Simulation summary

We ran r2SCAN on polar orthorhombic HfO2 (space group Pca2_1) with 6.25% of the cations replaced by Ba and 6.25% by Mo (zero stress, single Hf28Ba2Mo2O64 SQS, single domain, axis 1 ∥ long axis, axis 3 ∥ P (fluorite reference)) (remark: not checked against measurements) and found that its elastic stiffness C11 is 192 GPa, its elastic stiffness C22 is 300 GPa, its elastic stiffness C33 is 332 GPa, its elastic stiffness C23 is 105 GPa, its elastic stiffness C13 is 54 GPa and its elastic stiffness C12 is 69 GPa.